1. Ta-Ir-Al compound TaIrAl (Cmcm), (021) surface plane: r2SCAN workfunction 4.18 eV
2. tantalum rhenium boride (TaReB) (Pmma), (301) surface plane: r2SCAN workfunction 4.44 eV
3. rocksalt PaAs, (100) surface plane: r2SCAN workfunction 3.17 eV
4. K (potassium) (P6₃/mmc), (110) surface plane: r2SCAN workfunction 2.35 eV [expt.: K (Im-3m): work function 2.39 eV (single crystal, (110) face)]
5. Mg2AgB2 (R-3m), (01-15) surface: r2SCAN workfunction 3.92 eV
6. titanium tin hydride (Ti₅Sn₂H₈) (P4/mmm), (001) surface plane: PBEsol workfunction 4.80 eV
7. potassium scandium telluride (KSc₃Te₄) (R-3m), (10-14) surface plane: r2SCAN workfunction 3.38 eV
8. Ti-Cu compound Ti₃Cu (Pm-3n), (310) surface plane: PBEsol workfunction 3.75 eV
9. lithium nickel silicide (LiNi₂Si) (Fm-3m), (331) surface plane, spin polarisation off: r2SCAN workfunction 3.76 eV
10. strontium magnesium silicide (SrMg₂Si₂) (I4/mmm), (102) surface plane: r2SCAN workfunction 3.12 eV
11. Nb-Rh-Al compound Nb₆RhAl (Pm-3), (111) surface plane: r2SCAN workfunction 3.87 eV
12. Ni-Sn compound NiSn (P6₃/mmc), (11-20) surface plane, spin polarisation off: r2SCAN workfunction 4.57 eV
13. Mg3Pt3Ge4 (Im-3m), (111) surface: r2SCAN workfunction 4.06 eV
14. CoO₂ (cobalt dioxide) (Pnnm), (120) surface plane: r2SCAN workfunction 6.56 eV
15. Mo4ReSi3 (I4/mcm), (110) surface: r2SCAN workfunction 4.77 eV
16. chromium technetium carbide (Cr₃Tc₂C₄) (P6₃/mmc), (20-21) surface plane, spin polarisation off: r2SCAN workfunction 4.88 eV
17. Co-Ni-Be compound CoNi₂Be₃ (P-3m1), (10-13) surface plane, spin polarisation off: r2SCAN workfunction 4.86 eV
18. molybdenum technetium silicide (MoTc₂Si) (P4₂/mmc), (112) surface plane: r2SCAN workfunction 4.39 eV
19. Ti4ON4 (I4/m), (110) surface: r2SCAN workfunction 3.62 eV
20. zirconium tungsten nitride (ZrW₂N₄) (Pnnm), (121) surface plane: r2SCAN workfunction 4.11 eV
21. TaSiAs (P4/nmm), (001) surface plane: r2SCAN workfunction 5.21 eV
22. aluminum silicide (Al₃Si₂) (Pmma), (013) surface plane: PBEsol workfunction 4.44 eV
23. iron aluminum silicide (Fe₃Al₂Si₃) (P-1), (010) surface plane, spin polarisation off: r2SCAN workfunction 4.79 eV
24. NbW₂GeSi₅ (I4mm), (110) surface plane: r2SCAN workfunction 4.19 eV
25. β-tantalum (P4₂/mnm), (100) surface plane: r2SCAN workfunction 3.92 eV [expt.: Ta (bcc, Im-3m): work function 4.15 eV (single crystal, (100) face, thermionic emission)]
26. calcium zinc oxide (Ca₃ZnO) (Pm-3m), (210) surface plane: r2SCAN workfunction 2.85 eV
27. tantalum molybdenum nitride (TaMoN) (P4/nmm), (001) surface plane: r2SCAN workfunction 2.68 eV
28. B2 WMo (Pm-3m), (211) surface: r2SCAN workfunction 4.19 eV
29. Fe₃Ge₄Sb₃ (Im-3m), (211) surface plane: r2SCAN workfunction 4.58 eV
30. scandium hafnium tantalum boride (Sc₃Hf₂TaB₁₂) (P6/mmm), (11-22) surface plane: r2SCAN workfunction 4.03 eV
31. Mn-Co-Pd compound Mn₃CoPd₂ (P-3m1), (10-12) surface plane: r2SCAN workfunction 4.32 eV
32. Ca-Cu-Au compound CaCu₄Au (P-6m2), (11-20) surface plane: r2SCAN workfunction 3.94 eV